| crystal | space group | method | total magnetic moment per atom [Bohr magnetons per atom] |
|---|---|---|---|
| MnCoNi3 | Cm | PBEsol | 0.59 |